Relaxed structures from a DFT study of Cu on Ge's site in Ge4SeS3 (P-1)

They can include metastable forms and reference structures, such as a clean host or a free molecule. Learned potentials proposed many of the starting structures, and made any amorphous part.

A periodic cell (CuGe31S24Se8, charge -2, atomic moments summing to 0.6 μB), relaxed in r2SCAN+rVV10 with forces of up to 0.14 eV/Å left:
64
Lattice="2.3529 -11.3034 -0.0003 -11.5463 -0.0593 -0.0006 -3.515 2.8268 -10.6645" pbc="T T T"
Ge -6.759 -7.073 -10.297
Ge -4.833 -4.677 -10.227
Ge -8.016 -1.748 -9.356
Ge -2.311 -1.733 -9.416
Ge -11.503 1.071 -9.361
Ge -1.097 -7.424 -9.311
S -7.039 -4.903 -9.28
Ge -10.295 -4.691 -9.293
Ge -5.691 1.065 -9.272
S -4.648 -2.101 -9.157
S -9.298 -7.881 -9.128
S -12.67 -5.061 -8.988
S -10.387 -2.244 -9.046
S -13.888 0.627 -9.019
S -8.087 0.66 -9.003
S -3.452 -7.838 -8.948
S -9.66 -5.099 -6.979
S -3.967 -5.042 -6.984
S -10.963 0.635 -6.992
Se -6.36 -7.76 -6.95
Se -7.495 -2.2 -6.906
Se -1.785 -2.114 -6.905
S -5.167 0.616 -6.928
Se -0.552 -7.772 -6.82
Ge -9.512 -7.52 -6.793
Ge -7.254 -4.754 -6.849
Ge -4.968 -1.828 -6.799
Ge -10.827 -1.761 -6.703
Ge -3.886 -7.37 -6.583
Ge -1.683 -4.653 -6.614
Ge -2.793 1.001 -6.635
Ge -8.599 1.078 -6.635
Ge -7.609 -6.846 -4.105
Ge -4.074 -9.508 -4.004
Ge -1.888 -6.823 -4.01
Ge -5.246 -3.907 -4.038
Ge -11.123 -3.885 -3.908
Ge -8.895 -1.091 -3.903
Ge -9.986 -9.495 -3.822
Ge -3.141 -1.075 -3.839
Se -10.949 -6.408 -3.666
Se -5.133 -6.423 -3.678
Se -12.169 -0.732 -3.689
Se -6.371 -0.739 -3.696
S -7.571 -9.198 -3.612
S -8.752 -3.494 -3.609
S -2.925 -3.497 -3.59
S -1.819 -9.114 -3.45
S -8.053 -6.345 -1.634
S -5.798 -3.544 -1.624
S -4.707 -9.125 -1.549
S 1.151 -9.131 -1.473
S -2.355 -6.264 -1.534
S -0.048 -3.454 -1.536
S -9.307 -0.669 -1.531
S -3.497 -0.698 -1.498
Ge -8.171 -3.954 -1.267
Ge -7.114 -9.556 -1.21
Cu -1.153 -9.646 -1.235
Ge -10.379 -6.836 -1.207
Ge -4.767 -6.666 -1.165
Ge -2.433 -3.806 -1.182
Ge -5.8 -1.148 -1.236
Ge -0.135 -1.036 -1.198

A periodic cell (CuGe31S24Se8, atomic moments summing to 0.8 μB), relaxed in r2SCAN+rVV10 with forces of up to 0.18 eV/Å left:
64
Lattice="2.3529 -11.3034 -0.0003 -11.5463 -0.0593 -0.0006 -3.515 2.8268 -10.6645" pbc="T T T"
Ge -6.809 -7.416 -9.46
Ge -1.087 -7.387 -9.452
Ge -10.293 -4.64 -9.355
Ge -4.517 -4.629 -9.387
Ge -8.033 -1.777 -9.421
Ge -2.25 -1.753 -9.425
Ge -11.464 0.997 -9.37
Ge -5.7 1.046 -9.38
S -9.179 -7.875 -9.091
S -3.444 -7.836 -9.077
S -6.912 -4.999 -9.058
S -10.397 -2.224 -9.064
S -4.611 -2.214 -9.082
S -13.853 0.607 -9.059
S -8.092 0.641 -9.064
S -12.673 -5.035 -9.042
Se -6.341 -7.803 -6.959
Se -0.549 -7.779 -6.963
S -9.75 -5.055 -7.006
S -3.987 -5.025 -7.023
S -10.939 0.605 -7.002
S -5.165 0.632 -7.026
Se -7.527 -2.151 -6.931
Se -1.753 -2.126 -6.921
Ge -9.592 -7.458 -6.719
Ge -3.83 -7.422 -6.705
Ge -7.382 -4.672 -6.689
Ge -1.627 -4.647 -6.671
Ge -10.793 -1.792 -6.689
Ge -5.013 -1.764 -6.705
Ge -8.565 0.978 -6.693
Ge -2.795 1.009 -6.681
Ge -4.16 -9.483 -3.98
Ge -7.695 -6.763 -3.966
Ge -1.955 -6.736 -3.958
Ge -11.133 -3.875 -3.954
Ge -5.341 -3.86 -3.965
Ge -9.899 -9.49 -3.881
Ge -8.892 -1.083 -3.938
Ge -3.135 -1.119 -3.888
S -1.86 -9.075 -3.694
Se -10.996 -6.401 -3.736
Se -5.192 -6.378 -3.708
S -8.759 -3.489 -3.652
Se -12.161 -0.731 -3.714
Se -6.38 -0.696 -3.739
S -7.514 -9.152 -3.638
S -2.959 -3.53 -3.649
Cu -0.862 -9.865 -1.86
S -4.611 -9.168 -1.601
S -8.108 -6.306 -1.608
S -2.33 -6.339 -1.584
S -5.845 -3.509 -1.602
S -0.067 -3.476 -1.583
S -9.285 -0.67 -1.571
S 1.197 -9.075 -1.531
S -3.55 -0.749 -1.539
Ge -7 -9.546 -1.282
Ge -8.214 -3.903 -1.304
Ge -2.454 -3.906 -1.298
Ge -10.478 -6.787 -1.236
Ge -4.681 -6.769 -1.226
Ge -11.661 -1.11 -1.242
Ge -5.868 -1.076 -1.239

A periodic cell (CuGe31S24Se8, charge +1), relaxed in r2SCAN+rVV10 with forces of up to 0.14 eV/Å left:
64
Lattice="2.3529 -11.3034 -0.0003 -11.5463 -0.0593 -0.0006 -3.515 2.8268 -10.6645" pbc="T T T"
Ge -6.82 -7.44 -9.46
Cu -1.722 -6.845 -9.529
Ge -10.273 -4.62 -9.39
Ge -13.728 -1.856 -9.379
Ge -7.958 -1.81 -9.394
Ge -11.434 0.994 -9.413
Ge -5.701 1.045 -9.395
Ge -4.491 -4.625 -9.347
S -13.826 0.593 -9.153
S -9.19 -7.891 -9.124
S -3.606 -7.918 -9.083
S -6.877 -5.027 -9.067
S -12.641 -4.814 -9.107
S -10.321 -2.22 -9.079
S -4.557 -2.206 -9.078
S -8.053 0.589 -9.061
Se -0.679 -7.665 -7.414
S -10.909 0.605 -7.052
Se -6.375 -7.822 -6.96
S -9.742 -5.059 -7.017
S -3.952 -5.024 -6.998
S -5.137 0.632 -7.046
Se -7.462 -2.187 -6.913
Se -1.733 -2.03 -6.886
Ge -2.818 1.178 -6.87
Ge -9.803 -7.438 -6.842
Ge -3.851 -7.439 -6.695
Ge -7.359 -4.726 -6.699
Ge -1.585 -4.592 -6.712
Ge -10.747 -1.781 -6.708
Ge -4.945 -1.775 -6.71
Ge -8.551 0.973 -6.7
Ge -11.069 -3.949 -3.976
Ge -5.329 -3.874 -3.983
Ge -8.852 -1.158 -3.979
Ge -3.08 -1.066 -3.974
Ge -4.108 -9.519 -3.942
Ge -7.709 -6.824 -3.949
Ge -1.918 -6.737 -3.919
Ge -9.881 -9.583 -3.82
Se -6.34 -0.742 -3.751
Se -10.957 -6.475 -3.706
Se -5.201 -6.411 -3.747
S -8.697 -3.568 -3.673
S -2.955 -3.471 -3.673
Se -12.11 -0.779 -3.688
S -7.525 -9.223 -3.604
S -1.752 -9.122 -3.597
S -4.621 -9.192 -1.584
S -8.074 -6.373 -1.588
S -2.333 -6.302 -1.58
S -5.799 -3.539 -1.61
S -0.02 -3.53 -1.604
S -9.2 -0.77 -1.596
S -3.497 -0.678 -1.602
S 1.194 -9.19 -1.366
Ge -8.178 -3.949 -1.316
Ge -2.421 -3.88 -1.309
Ge -5.867 -1.13 -1.263
Ge -6.985 -9.661 -1.237
Ge -1.256 -9.592 -1.216
Ge -10.44 -6.768 -1.192
Ge -4.706 -6.758 -1.243
Ge -11.57 -1.207 -1.189

A periodic cell (CuGe31S24Se8, atomic moments summing to 0.8 μB), relaxed in r2SCAN+rVV10 with forces of up to 0.12 eV/Å left:
64
Lattice="2.3529 -11.3034 -0.0003 -11.5463 -0.0593 -0.0006 -3.515 2.8268 -10.6645" pbc="T T T"
Ge -6.825 -7.434 -9.407
Ge -13.732 -1.797 -9.38
Ge -7.968 -1.778 -9.388
Ge -11.43 1.029 -9.369
Ge -5.659 1.048 -9.353
Ge -10.251 -4.616 -9.341
Ge -4.476 -4.6 -9.334
S -9.199 -7.865 -9.067
S -3.545 -7.901 -9.076
S -6.868 -5.011 -9.052
S -12.609 -4.854 -9.059
S -10.327 -2.199 -9.055
S -4.564 -2.178 -9.064
S -13.812 0.641 -9.08
Cu -1.611 -6.902 -8.995
S -8.041 0.62 -9.04
Se -0.548 -7.742 -7.025
S -9.714 -5.035 -6.976
S -3.95 -5.007 -6.988
S -10.9 0.622 -7.011
S -5.109 0.647 -6.994
Se -6.377 -7.79 -6.907
Se -7.462 -2.145 -6.9
Se -1.733 -2.023 -6.886
Ge -9.644 -7.43 -6.722
Ge -3.859 -7.433 -6.709
Ge -7.338 -4.674 -6.683
Ge -1.571 -4.558 -6.687
Ge -10.746 -1.767 -6.688
Ge -4.948 -1.754 -6.695
Ge -8.539 0.995 -6.679
Ge -2.76 1.085 -6.738
Ge -11.067 -3.897 -3.958
Ge -5.304 -3.849 -3.96
Ge -8.844 -1.119 -3.951
Ge -3.069 -1.061 -3.962
Ge -9.886 -9.533 -3.943
Ge -4.131 -9.496 -3.949
Ge -7.669 -6.769 -3.941
Ge -1.91 -6.713 -3.937
Se -10.938 -6.422 -3.723
Se -5.16 -6.374 -3.726
S -2.933 -3.465 -3.659
Se -12.103 -0.754 -3.717
Se -6.336 -0.717 -3.732
S -7.509 -9.169 -3.632
S -1.767 -9.11 -3.644
S -8.694 -3.523 -3.648
S -4.627 -9.165 -1.58
S 1.175 -9.141 -1.574
S -8.06 -6.347 -1.574
S -2.294 -6.294 -1.567
S -5.78 -3.505 -1.589
S -0.012 -3.473 -1.587
S -9.222 -0.708 -1.587
S -3.467 -0.648 -1.594
Ge -7.015 -9.589 -1.268
Ge -1.211 -9.538 -1.281
Ge -8.167 -3.924 -1.292
Ge -2.402 -3.872 -1.292
Ge -10.436 -6.78 -1.229
Ge -4.669 -6.742 -1.225
Ge -11.612 -1.125 -1.221
Ge -5.841 -1.086 -1.244

A periodic cell (CuGe31S24Se8, charge -1), relaxed in r2SCAN+rVV10 with forces of up to 0.15 eV/Å left:
64
Lattice="2.3529 -11.3034 -0.0003 -11.5463 -0.0593 -0.0006 -3.515 2.8268 -10.6645" pbc="T T T"
Cu -2.019 -6.63 -9.949
Ge -6.852 -7.496 -9.368
Ge -10.31 -4.648 -9.379
Ge -4.485 -4.639 -9.35
Ge -13.747 -1.786 -9.391
Ge -7.999 -1.804 -9.403
Ge -5.685 1.055 -9.376
Ge -11.486 1.024 -9.332
S -3.607 -7.909 -9.142
S -6.879 -5.057 -9.063
S -12.656 -4.869 -9.124
S -10.358 -2.216 -9.083
S -4.588 -2.21 -9.075
S -8.078 0.59 -9.066
S -9.243 -7.883 -9.029
S -13.853 0.643 -9.04
Se -0.623 -7.735 -6.987
S -3.942 -5.059 -7.019
S -9.762 -5.044 -7.012
S -10.922 0.595 -6.977
S -5.163 0.642 -7.012
Se -6.347 -7.835 -6.88
Se -7.486 -2.183 -6.918
Se -1.738 -2.094 -6.904
Ge -3.781 -7.48 -6.802
Ge -1.558 -4.656 -6.78
Ge -9.723 -7.452 -6.66
Ge -7.389 -4.713 -6.708
Ge -10.772 -1.803 -6.712
Ge -4.972 -1.753 -6.717
Ge -8.547 0.953 -6.695
Ge -2.802 1.125 -6.652
Ge -1.843 -6.796 -4.143
Ge -9.868 -9.575 -3.988
Ge -4.154 -9.535 -3.986
Ge -7.661 -6.789 -3.97
Ge -11.068 -3.898 -3.988
Ge -5.29 -3.887 -3.965
Ge -8.843 -1.149 -3.977
Ge -3.08 -1.097 -3.972
Se -10.907 -6.423 -3.75
S -1.773 -9.18 -3.695
Se -5.153 -6.409 -3.721
S -8.696 -3.544 -3.665
S -2.926 -3.498 -3.654
Se -12.112 -0.773 -3.701
Se -6.34 -0.757 -3.746
S -7.517 -9.195 -3.62
S -2.275 -6.337 -1.654
S -4.626 -9.202 -1.602
S 1.104 -9.099 -1.573
S -8.075 -6.349 -1.59
S -5.773 -3.53 -1.599
S -0.001 -3.492 -1.596
S -9.212 -0.741 -1.6
S -3.484 -0.653 -1.6
Ge -7.001 -9.629 -1.253
Ge -1.297 -9.531 -1.33
Ge -10.465 -6.716 -1.257
Ge -8.163 -3.933 -1.293
Ge -2.393 -3.946 -1.297
Ge -4.624 -6.772 -1.232
Ge -11.595 -1.153 -1.199
Ge -5.849 -1.11 -1.239

A periodic cell (CuGe31S24Se8, atomic moments summing to 0.8 μB), relaxed in r2SCAN+rVV10 with forces of up to 0.11 eV/Å left:
64
Lattice="2.3529 -11.3034 -0.0003 -11.5463 -0.0593 -0.0006 -3.515 2.8268 -10.6645" pbc="T T T"
Cu -1.711 -6.859 -9.521
Ge -6.817 -7.467 -9.42
Ge -10.289 -4.618 -9.395
Ge -13.74 -1.831 -9.399
Ge -7.973 -1.814 -9.403
Ge -11.439 0.991 -9.384
Ge -5.696 1.031 -9.395
Ge -4.483 -4.634 -9.339
S -9.193 -7.895 -9.115
S -3.613 -7.924 -9.119
S -6.871 -5.042 -9.069
S -12.648 -4.822 -9.114
S -10.339 -2.212 -9.084
S -4.576 -2.213 -9.079
S -13.831 0.603 -9.127
S -8.067 0.583 -9.075
Se -0.673 -7.681 -7.382
S -9.749 -5.052 -7.029
S -3.952 -5.046 -7.001
S -10.916 0.602 -7.018
S -5.142 0.628 -7.037
Se -6.381 -7.829 -6.918
Se -7.479 -2.183 -6.915
Se -1.744 -2.047 -6.903
Ge -9.784 -7.446 -6.819
Ge -2.812 1.171 -6.826
Ge -3.839 -7.469 -6.737
Ge -7.37 -4.719 -6.706
Ge -1.574 -4.606 -6.729
Ge -10.765 -1.787 -6.713
Ge -4.959 -1.774 -6.715
Ge -8.552 0.96 -6.708
Ge -11.063 -3.95 -3.965
Ge -5.305 -3.888 -3.973
Ge -8.829 -1.159 -3.981
Ge -3.062 -1.085 -3.971
Ge -4.099 -9.53 -3.944
Ge -7.679 -6.816 -3.945
Ge -1.901 -6.751 -3.933
Ge -9.873 -9.568 -3.826
Se -10.931 -6.48 -3.711
Se -5.168 -6.418 -3.732
S -8.693 -3.566 -3.67
S -2.933 -3.491 -3.673
Se -12.089 -0.783 -3.706
Se -6.316 -0.756 -3.749
S -7.505 -9.212 -3.592
S -1.73 -9.141 -3.622
S -4.597 -9.207 -1.573
S -8.053 -6.364 -1.577
S -2.297 -6.319 -1.577
S -5.772 -3.543 -1.604
S -0.005 -3.518 -1.593
S -9.194 -0.764 -1.604
S -3.464 -0.687 -1.595
S 1.213 -9.186 -1.385
Ge -8.16 -3.939 -1.308
Ge -2.403 -3.897 -1.308
Ge -5.841 -1.13 -1.252
Ge -6.968 -9.657 -1.235
Ge -1.234 -9.592 -1.229
Ge -10.416 -6.77 -1.185
Ge -4.665 -6.78 -1.228
Ge -11.575 -1.181 -1.214

A periodic cell (CuGe71S54Se18, charge -1), relaxed in r2SCAN+rVV10:
144
Lattice="6.8548 8.5378 -10.6638 6.9353 8.5062 10.6651 10.3842 -8.4173 -10.6642" pbc="T T T"
Cu 16.884 1.573 -19.481
Ge 14.542 1.144 -17.493
Ge 16.51 1.841 -14.655
Ge 14.262 -0.901 -14.633
Ge 13.079 4.75 -14.635
Ge 18.856 4.775 -14.632
Se 14.395 -3.427 -14.389
Se 13.222 2.225 -14.404
S 16.632 -0.558 -14.312
S 15.447 5.108 -14.327
S 21.225 5.141 -14.323
S 11.495 -3.408 -12.253
S 13.76 -0.585 -12.262
S 10.305 2.243 -12.25
S 16.077 2.266 -12.262
S 12.58 5.063 -12.262
S 18.356 5.089 -12.262
Ge 11.374 -0.989 -11.963
Ge 10.192 4.666 -11.968
Ge 15.97 4.68 -11.971
Ge 13.709 1.833 -11.921
Ge 12.518 7.48 -11.908
Ge 18.3 7.505 -11.904
Ge 12.772 -4.509 -9.366
Ge 9.317 -1.672 -9.405
Ge 15.069 -1.638 -9.416
Ge 11.631 1.157 -9.36
Ge 17.404 1.177 -9.357
Ge 8.134 4 -9.419
Ge 13.895 4.01 -9.418
Ge 19.67 4.043 -9.415
Ge 10.44 6.807 -9.354
Ge 16.216 6.829 -9.365
Ge 21.999 6.898 -9.364
S 10.426 -4.811 -9.153
S 21.795 9.256 -9.17
S 12.711 -2.06 -9.082
S 9.248 0.758 -9.073
S 15.018 0.78 -9.068
S 11.524 3.579 -9.076
S 17.295 3.596 -9.078
S 8.065 6.403 -9.059
S 13.83 6.423 -9.073
S 19.595 6.439 -9.074
S 10.334 9.221 -9.067
S 16.111 9.249 -9.086
S 7.563 -4.959 -7.026
S 6.386 0.699 -7.006
S 12.152 0.741 -7
S 5.204 6.371 -7.002
S 10.972 6.384 -6.994
S 16.731 6.406 -7.005
Se 9.771 -2.029 -6.915
Se 15.559 -2.038 -6.932
Se 8.607 3.583 -6.931
Se 14.378 3.616 -6.928
Se 20.155 3.64 -6.932
Se 7.493 9.181 -6.861
Se 13.199 9.266 -6.934
Se 18.932 9.299 -6.915
Ge 9.958 -4.577 -6.805
Ge 6.532 -1.706 -6.724
Ge 12.286 -1.664 -6.722
Ge 8.761 1.062 -6.706
Ge 14.523 1.092 -6.699
Ge 5.343 3.975 -6.721
Ge 11.111 3.982 -6.705
Ge 16.884 4.006 -6.71
Ge 7.59 6.701 -6.675
Ge 13.342 6.746 -6.701
Ge 19.103 6.774 -6.713
Ge 9.946 9.612 -6.688
Ge 15.707 9.642 -6.724
Ge 8.455 -1.025 -3.953
Ge 14.228 -0.993 -3.962
Ge 5.035 1.874 -3.953
Ge 10.826 1.898 -3.958
Ge 16.582 1.936 -3.957
Ge 7.269 4.634 -3.951
Ge 18.822 4.691 -3.955
Ge 9.64 7.549 -3.961
Ge 15.412 7.57 -3.958
Ge 11.868 10.321 -3.95
Ge 17.645 10.341 -3.955
Ge 14.228 13.239 -3.952
Ge 13.056 4.655 -3.948
Se 5.189 -0.654 -3.733
Se 10.963 -0.63 -3.728
Se 16.732 -0.596 -3.72
S 7.406 2.227 -3.651
S 13.19 2.256 -3.65
Se 9.779 5.02 -3.724
Se 15.557 5.051 -3.714
S 12.012 7.917 -3.658
S 17.783 7.939 -3.657
Se 8.627 10.67 -3.711
Se 14.379 10.713 -3.726
S 16.603 13.588 -3.662
S 18.96 2.29 -3.647
S 2.276 -0.653 -1.595
S 8.039 -0.621 -1.584
S 13.818 -0.6 -1.594
S 4.532 2.179 -1.581
S 10.319 2.209 -1.591
S 16.116 2.222 -1.592
S 6.869 5.035 -1.577
S 12.636 5.072 -1.584
S 9.147 7.86 -1.589
S 14.913 7.898 -1.592
S 11.464 10.72 -1.575
S 13.74 13.559 -1.58
Ge 2.146 1.775 -1.282
Ge 7.934 1.801 -1.296
Ge 13.738 1.823 -1.272
Ge 6.759 7.458 -1.29
Ge 12.527 7.492 -1.3
Ge 11.351 13.147 -1.288
Ge 4.489 4.598 -1.23
Ge 10.267 4.625 -1.24
Ge 16.062 4.628 -1.203
Ge 9.089 10.279 -1.227
Ge 14.863 10.312 -1.241
Ge 13.68 15.973 -1.224
Ge 5.845 1.115 1.24
Ge 10.463 6.804 1.248
Ge 11.648 1.138 1.254
Ge 8.192 3.933 1.303
Ge 13.985 3.961 1.305
Ge 12.804 9.634 1.303
S 5.806 3.538 1.593
S 11.588 3.564 1.586
S 8.089 6.36 1.589
S 13.87 6.393 1.579
S 10.413 9.223 1.596
S 12.69 12.053 1.584
S 2.925 3.486 3.663
S 8.72 3.512 3.658
Se 10.954 6.404 3.728
S 7.545 9.169 3.667
Ge 5.288 3.846 3.955
Ge 11.095 3.872 3.951
Ge 7.683 6.765 3.956
Ge 9.916 9.533 3.964
Ge 9.616 7.455 6.71

A periodic cell (CuGe71S54Se18, charge -3), relaxed in r2SCAN+rVV10:
144
Lattice="6.8548 8.5378 -10.6638 6.9353 8.5062 10.6651 10.3842 -8.4173 -10.6642" pbc="T T T"
Se 17.808 0.834 -17.68
Ge 14.582 1.142 -17.477
Ge 16.475 1.857 -14.66
Ge 14.239 -0.946 -14.624
Ge 13.041 4.774 -14.598
Ge 18.888 4.801 -14.624
Se 13.194 2.238 -14.393
Se 18.982 2.26 -14.4
S 16.616 -0.545 -14.333
S 15.412 5.14 -14.312
S 21.252 5.114 -14.303
S 11.491 -3.422 -12.268
S 13.746 -0.593 -12.261
S 10.246 2.289 -12.256
S 16.064 2.282 -12.275
S 18.353 5.113 -12.261
S 12.535 5.098 -12.242
Ge 11.35 -1.027 -11.971
Ge 10.13 4.707 -11.966
Ge 15.968 4.706 -11.972
Ge 13.69 1.824 -11.925
Ge 12.489 7.532 -11.921
Ge 18.326 7.545 -11.922
Cu 10.407 -7.263 -9.462
Ge 8.069 3.944 -9.508
Ge 12.739 -4.438 -9.37
Ge 9.313 -1.693 -9.407
Ge 15.061 -1.627 -9.423
Ge 11.624 1.148 -9.357
Ge 17.393 1.187 -9.36
Ge 13.901 4.007 -9.422
Ge 19.654 4.06 -9.437
Ge 10.496 6.769 -9.391
Ge 16.23 6.837 -9.357
Ge 21.931 6.918 -9.373
S 10.419 -4.876 -9.124
S 12.681 -2.006 -9.074
S 9.245 0.74 -9.075
S 15.009 0.784 -9.068
S 11.531 3.576 -9.074
S 17.284 3.606 -9.078
S 8.078 6.377 -9.058
S 13.841 6.415 -9.065
S 19.541 6.463 -9.068
S 10.366 9.227 -9.063
S 16.131 9.252 -9.084
S 21.859 9.28 -9.136
S 7.592 -4.977 -7.026
S 6.387 0.684 -6.993
S 12.141 0.766 -6.993
S 17.867 0.816 -6.99
Se 8.604 3.6 -6.99
S 5.194 6.385 -6.988
S 10.966 6.397 -7.014
S 16.721 6.422 -6.995
Se 13.199 9.275 -6.991
Se 9.775 -2.048 -6.921
Se 15.516 -2.026 -6.916
Se 14.381 3.618 -6.93
Se 20.145 3.686 -6.935
Se 18.967 9.311 -6.917
Ge 9.975 -4.605 -6.796
Ge 6.532 -1.718 -6.712
Ge 12.274 -1.635 -6.694
Ge 8.76 1.072 -6.713
Ge 14.525 1.097 -6.675
Ge 5.338 3.989 -6.679
Ge 11.097 3.989 -6.712
Ge 16.882 4.012 -6.689
Ge 13.342 6.764 -6.704
Ge 19.09 6.787 -6.683
Ge 15.709 9.653 -6.725
Ge 7.534 6.808 -6.62
Ge 9.841 9.664 -6.624
Ge 16.68 1.842 -4.087
Ge 14.36 -1.009 -3.959
Ge 10.824 1.918 -3.951
Ge 7.312 4.628 -3.962
Ge 13.086 4.631 -3.965
Ge 18.831 4.569 -3.989
Ge 9.643 7.545 -3.958
Ge 15.39 7.567 -3.962
Ge 11.872 10.279 -3.956
Ge 8.414 -0.984 -3.925
Ge 17.61 10.365 -3.939
Ge 5.06 1.916 -3.843
Se 9.814 5.031 -3.752
Se 15.581 5.037 -3.75
Se 14.382 10.646 -3.798
Ge 14.142 13.24 -3.833
Se 5.107 -0.625 -3.701
Se 10.93 -0.612 -3.735
S 7.503 2.228 -3.718
S 13.2 2.239 -3.676
S 18.956 2.259 -3.655
Se 4.031 4.957 -3.72
S 12.007 7.878 -3.681
S 17.757 7.967 -3.662
S 16.513 13.69 -3.611
S 16.112 2.231 -1.681
S 8.011 -0.566 -1.575
S 13.835 -0.598 -1.593
S 10.351 2.232 -1.595
S 12.668 5.049 -1.597
S 6.932 5.066 -1.594
S 9.144 7.866 -1.591
S 14.905 7.884 -1.605
S 11.446 10.643 -1.582
S 4.798 2.186 -1.526
S 13.759 13.328 -1.523
S 2.362 -0.712 -1.282
Ge 13.773 1.834 -1.305
Ge 7.9 1.878 -1.349
Ge 10.298 4.623 -1.252
Ge 16.06 4.605 -1.251
Ge 6.765 7.452 -1.311
Ge 12.545 7.464 -1.311
Ge 9.091 10.273 -1.253
Ge 14.792 10.348 -1.311
Ge 11.45 13.096 -1.271
Ge 4.554 4.495 -1.232
Ge 1.975 1.439 -0.274
Ge 13.964 16.234 -0.273
Ge 5.892 1.195 1.154
Ge 11.673 1.144 1.258
Ge 14.003 3.943 1.294
Ge 8.205 4.004 1.325
Ge 10.433 6.827 1.297
Ge 12.751 9.607 1.327
S 5.822 3.581 1.617
S 11.607 3.565 1.593
S 13.869 6.372 1.587
S 12.655 12.03 1.606
S 8.076 6.398 1.675
S 10.376 9.231 1.672
S 2.92 3.513 3.678
S 8.739 3.525 3.666
Se 10.955 6.411 3.759
Ge 5.286 3.857 3.997
Ge 11.106 3.881 3.962
Ge 7.6 6.848 4.109
Ge 9.846 9.594 4.074
Ge 9.438 7.603 6.966
Se 6.417 7.788 7.014

A periodic cell (CuGe71S54Se18, charge -2, atomic moments summing to 0.6 μB), relaxed in r2SCAN+rVV10:
144
Lattice="6.8548 8.5378 -10.6638 6.9353 8.5062 10.6651 10.3842 -8.4173 -10.6642" pbc="T T T"
Ge 14.605 1.124 -17.482
Ge 16.465 1.863 -14.651
Ge 14.229 -0.947 -14.616
Ge 13.053 4.764 -14.594
Ge 18.881 4.808 -14.609
Se 13.203 2.231 -14.391
Se 18.981 2.262 -14.427
S 16.609 -0.542 -14.345
S 15.429 5.118 -14.309
S 21.25 5.137 -14.26
S 13.75 -0.589 -12.252
S 16.066 2.267 -12.269
S 11.455 -3.381 -12.228
S 10.264 2.254 -12.244
S 12.56 5.075 -12.231
S 18.346 5.094 -12.247
Ge 11.35 -0.985 -11.963
Ge 15.964 4.686 -11.963
Ge 13.692 1.821 -11.917
Ge 10.162 4.673 -11.946
Ge 12.517 7.505 -11.901
Ge 18.278 7.521 -11.893
Cu 10.33 -7.234 -9.684
Ge 8.114 3.917 -9.452
Ge 12.73 -4.456 -9.383
Ge 9.331 -1.698 -9.389
Ge 15.094 -1.642 -9.379
Ge 13.911 3.992 -9.389
Ge 19.67 4.023 -9.386
Ge 10.489 6.722 -9.382
Ge 21.948 6.918 -9.378
Ge 11.635 1.135 -9.334
Ge 17.412 1.17 -9.305
Ge 16.239 6.818 -9.33
S 10.415 -4.865 -9.151
S 21.843 9.27 -9.157
S 12.715 -2.037 -9.065
S 8.095 6.325 -9.073
S 19.577 6.429 -9.052
S 10.386 9.194 -9.099
S 16.128 9.236 -9.056
S 9.254 0.732 -9.049
S 15.028 0.772 -9.036
S 11.535 3.561 -9.048
S 17.293 3.584 -9.04
S 13.848 6.405 -9.044
Se 7.435 9.224 -7.222
S 7.599 -4.996 -7.023
S 6.396 0.677 -6.974
S 12.157 0.738 -6.973
S 5.197 6.37 -7.017
S 10.967 6.386 -7.002
S 16.742 6.404 -6.969
Se 13.187 9.27 -6.976
Se 9.799 -2.082 -6.906
Se 15.56 -2.042 -6.873
Se 8.608 3.574 -6.939
Se 14.382 3.612 -6.898
Se 20.155 3.655 -6.887
Se 18.982 9.293 -6.906
Ge 9.988 -4.645 -6.809
Ge 6.546 -1.724 -6.695
Ge 12.297 -1.667 -6.689
Ge 8.774 1.049 -6.686
Ge 14.533 1.086 -6.652
Ge 5.349 3.979 -6.674
Ge 11.103 3.981 -6.685
Ge 16.891 3.999 -6.659
Ge 7.555 6.797 -6.693
Ge 13.338 6.76 -6.687
Ge 19.115 6.77 -6.671
Ge 9.82 9.647 -6.691
Ge 15.694 9.646 -6.7
Ge 13.05 4.654 -3.95
Ge 9.633 7.55 -3.962
Ge 15.386 7.584 -3.963
Ge 8.442 -1.01 -3.937
Ge 14.348 -0.984 -3.864
Ge 10.802 1.91 -3.948
Ge 16.661 1.874 -3.932
Ge 7.275 4.638 -3.94
Ge 18.815 4.561 -3.911
Ge 11.863 10.31 -3.936
Ge 17.618 10.354 -3.939
Ge 5.001 1.912 -3.796
Se 14.364 10.705 -3.751
Ge 14.161 13.279 -3.805
Se 5.146 -0.631 -3.688
Se 10.951 -0.621 -3.718
S 7.43 2.237 -3.671
Se 4.009 4.952 -3.687
Se 9.79 5.03 -3.737
Se 15.549 5.064 -3.724
S 12.001 7.901 -3.667
S 17.758 7.957 -3.656
S 13.165 2.259 -3.647
S 16.548 13.642 -3.607
S 18.922 2.267 -3.422
S 8.029 -0.587 -1.577
S 10.316 2.23 -1.586
S 16.016 2.313 -1.587
S 6.901 5.064 -1.57
S 12.642 5.066 -1.581
S 9.135 7.872 -1.594
S 14.9 7.897 -1.597
S 11.44 10.674 -1.566
S 13.78 -0.57 -1.54
S 4.69 2.182 -1.456
S 13.746 13.438 -1.458
S 2.394 -0.778 -1.359
Ge 7.902 1.851 -1.32
Ge 13.674 1.874 -1.266
Ge 6.749 7.463 -1.323
Ge 12.526 7.486 -1.304
Ge 9.07 10.281 -1.27
Ge 14.811 10.33 -1.269
Ge 4.522 4.528 -1.197
Ge 10.265 4.636 -1.244
Ge 16.008 4.696 -1.22
Ge 11.403 13.111 -1.226
Ge 13.891 16.119 -0.647
Ge 2.062 1.433 -0.431
Ge 5.905 1.171 1.154
Ge 11.665 1.127 1.274
Ge 13.996 3.948 1.314
Ge 8.212 3.963 1.336
Ge 10.466 6.811 1.308
Ge 12.778 9.605 1.346
S 5.829 3.57 1.62
S 11.601 3.552 1.611
S 13.884 6.376 1.607
S 12.675 12.019 1.626
S 8.093 6.38 1.657
S 10.396 9.216 1.672
S 2.916 3.506 3.64
S 8.729 3.52 3.683
S 7.528 9.179 3.731
Se 10.963 6.401 3.779
Ge 5.287 3.834 3.987
Ge 11.104 3.867 3.975
Ge 7.677 6.776 4.032
Ge 9.898 9.554 4.055
Ge 9.536 7.539 6.879
Se 6.396 7.834 7.295
